Calculated properties

crystal	system	functional	isotropic ¹³C hyperfine coupling a [MHz]	axial ¹³C hyperfine coupling b (A∥ = a + 2b) [MHz]	net spin on the atom (in its Voronoi cell) [electrons]
4H-SiC	W interstitial defect (W_i), 4H polytype, charge +3, spin 1/2, about Cs symmetry, nucleus: C with 4 Si at 1.77 to 1.90 Å, 4.09 Å from the atom with the most spin, mean of 2 alike	PBEsol on HSE06 geometries	8.38	1.65	0.013